gas-phase reaction GeMe3(NHtBu) → GeMe3 + NHtBu by PBE0-D3(BJ) (remark: not checked against measurements) → BDE at 298 K 328.8 kJ mol⁻¹, ΔS_rxn at 298 K and 1 bar 193 J/(mol K)
gas-phase reaction ZnMeBr → ZnBr + Me by r²SCAN-D4//PBE0-D3(BJ) (remark: the same calculation in ωB97M-V missed its lab check) → BDE at 298 K 289.7 kJ mol⁻¹
gas-phase reaction SnCl3(SH) → SnCl3 + SH by r²SCAN-D4//PBE0-D3(BJ) (remark: not checked against measurements) → BDE at 298 K 267.1 kJ mol⁻¹
gas-phase reaction PCl2(NCO) → PCl2 + NCO by ωB97M-V//PBE0-D3(BJ) (remark: not checked against measurements) → BDE at 298 K 349.0 kJ mol⁻¹, reaction Gibbs energy, ΔrG, at T = 298 K and p = 1 bar 302 kJ mol⁻¹, reaction Gibbs energy, ΔrG, at T = 500 K and p = 1 bar 269 kJ mol⁻¹, reaction Gibbs energy, ΔrG, at T = 700 K and p = 1 bar 236 kJ mol⁻¹
gas-phase reaction ZrCl3I → ZrCl2I + Cl by PBE0-D3(BJ) (remark: not checked against measurements) → BDE at 298 K 472.5 kJ mol⁻¹, ΔS_rxn at 298 K and 1 bar 142 J/(mol K)
gas-phase reaction BiMe2(SiH3) → BiMe2 + SiH3 by r²SCAN-D4//PBE0-D3(BJ) (remark: not checked against measurements) → BDE at 298 K 204.8 kJ mol⁻¹
gas-phase reaction Hf(iPr)(OMe)3 → Hf(OMe)3 + iPr by CCSD(T)//PBE0-D3(BJ) (remark: not checked against measurements) → BDE at 298 K 282.2 kJ mol⁻¹
gas-phase reaction TaCl4(NMe2) → TaCl3(NMe2) + Cl by r²SCAN-D4//PBE0-D3(BJ) → BDE at 298 K 375.6 kJ mol⁻¹
the gas-phase reaction SePh2 → SePh + Ph by r²SCAN-D4//PBE0-D3(BJ) (remark: not checked against measurements) → BDE at 298 K 283.2 kJ mol⁻¹
gas-phase reaction WCl5(NH2) → WCl4(NH2) + Cl by ωB97M(2)//PBE0-D3(BJ) → BDE at 298 K 189.4 kJ mol⁻¹
gas-phase reaction Sb(iPr)3 → Sb(iPr)2 + iPr by PBE0-D3(BJ) → BDE at 298 K 208.3 kJ mol⁻¹, ΔS_rxn at 298 K and 1 bar 203 J/(mol K)
the gas-phase reaction WCl2(NMe2)4 → WCl(NMe2)4 + Cl by ωB97M(2)//PBE0-D3(BJ) (remark: the functionals disagree widely) → BDE at 298 K 313.5 kJ mol⁻¹
the gas-phase reaction SnCl4(NMe3) → SnCl4 + NMe3 by CCSD(T)//PBE0-D3(BJ) (remark: not checked against measurements) → BDE at 298 K 79.6 kJ mol⁻¹
gas-phase reaction Al(iBu)3 → Al(iBu)2 + iBu by PBE0-D3(BJ) (remark: not checked against measurements) → BDE at 298 K 314.0 kJ mol⁻¹, ΔS_rxn at 298 K and 1 bar 217 J/(mol K)
gas-phase reaction Te(NiPr2)2 → Te(NiPr2) + NiPr2 by r²SCAN-D4//PBE0-D3(BJ) (remark: not checked against measurements) → BDE at 298 K 132.9 kJ mol⁻¹
gas-phase reaction TeFCl → TeCl + F by r²SCAN-D4//PBE0-D3(BJ) (remark: spin-orbit coupling is treated only roughly) → BDE at 298 K 344.1 kJ mol⁻¹
gas-phase reaction BCl3(C2H4) → BCl3 + C2H4 by r²SCAN-D4//PBE0-D3(BJ) (remark: this method missed its lab check; a ligand is only loosely held) → BDE at 298 K 6.6 kJ mol⁻¹
the gas-phase reaction SnH2(PMe3) → SnH2 + PMe3 by r²SCAN-D4//PBE0-D3(BJ) (remark: not checked against measurements) → BDE at 298 K 130.0 kJ mol⁻¹
the gas-phase reaction GaBr3(NMe3) → GaBr3 + NMe3 by ωB97M-V//PBE0-D3(BJ) (remark: this method missed its lab check) → BDE at 298 K 152.7 kJ mol⁻¹, reaction Gibbs energy, ΔrG, at T = 298 K and p = 1 bar 100 kJ mol⁻¹, reaction Gibbs energy, ΔrG, at T = 500 K and p = 1 bar 64 kJ mol⁻¹, reaction Gibbs energy, ΔrG, at T = 700 K and p = 1 bar 28 kJ mol⁻¹
gas-phase reaction SiCl3(OSiH3) → SiCl2(OSiH3) + Cl by r²SCAN-D4//PBE0-D3(BJ) → BDE at 298 K 455.8 kJ mol⁻¹
gas-phase reaction ZnMe(OMe) → Zn(OMe) + Me by ωB97M-V//PBE0-D3(BJ) (remark: this method missed its lab check) → BDE at 298 K 318.1 kJ mol⁻¹, reaction Gibbs energy, ΔrG, at T = 298 K and p = 1 bar 275 kJ mol⁻¹, reaction Gibbs energy, ΔrG, at T = 500 K and p = 1 bar 244 kJ mol⁻¹, reaction Gibbs energy, ΔrG, at T = 700 K and p = 1 bar 213 kJ mol⁻¹
gas-phase reaction Al(iBu)Cl2 → AlCl2 + iBu by PBE0-D3(BJ) (remark: not checked against measurements) → BDE at 298 K 319.3 kJ mol⁻¹, ΔS_rxn at 298 K and 1 bar 180 J/(mol K)
gas-phase reaction NbCl5(NH3) → NbCl5 + NH3 by r²SCAN-D4//PBE0-D3(BJ) (remark: not checked against measurements) → BDE at 298 K 102.9 kJ mol⁻¹
gas-phase reaction TeH(SiMe3) → TeH + SiMe3 by PBE0-D3(BJ) (remark: spin-orbit coupling is treated only roughly) → BDE at 298 K 280.0 kJ mol⁻¹, ΔS_rxn at 298 K and 1 bar 142 J/(mol K)
gas-phase reaction TiCl3(hmds) → TiCl3 + hmds, hmds: bis(trimethylsilyl)amido by ωB97M-V//PBE0-D3(BJ) (remark: not checked against measurements; unsure, as CCSD(T) disagrees) → BDE at 298 K 345.4 kJ mol⁻¹, reaction Gibbs energy, ΔrG, at T = 298 K and p = 1 bar 281 kJ mol⁻¹, reaction Gibbs energy, ΔrG, at T = 500 K and p = 1 bar 237 kJ mol⁻¹, reaction Gibbs energy, ΔrG, at T = 700 K and p = 1 bar 193 kJ mol⁻¹
the gas-phase reaction GaMe2Ph → GaMe2 + Ph by CCSD(T)//PBE0-D3(BJ) (remark: not checked against measurements) → BDE at 298 K 371.2 kJ mol⁻¹
gas-phase reaction ZrMe2 → ZrMe + Me by CCSD(T)//PBE0-D3(BJ) (remark: not checked against measurements; a ground state's spin is unsure) → BDE at 298 K 282.1 kJ mol⁻¹
gas-phase reaction LaCp3(NHMe2) → LaCp3 + HNMe2 by ωB97M(2)//PBE0-D3(BJ) (remark: not checked against measurements) → BDE at 298 K 86.7 kJ mol⁻¹
gas-phase reaction IrCp(CO)(SMe2) → IrCp(CO) + Me2S by CCSD(T)//PBE0-D3(BJ) (remark: not checked against measurements; a ground state's spin is unsure) → BDE at 298 K 217.9 kJ mol⁻¹
the gas-phase reaction Ga(GeH3)Cl2 → GaCl2 + GeH3 by ωB97M(2)//PBE0-D3(BJ) (remark: not checked against measurements) → BDE at 298 K 280.0 kJ mol⁻¹
gas-phase reaction ZnH(OEt) → Zn(OEt) + H by r²SCAN-D4//PBE0-D3(BJ) → BDE at 298 K 331.9 kJ mol⁻¹
gas-phase reaction PCl2I → PCl2 + I by ωB97M(2)//PBE0-D3(BJ) → BDE at 298 K 187.6 kJ mol⁻¹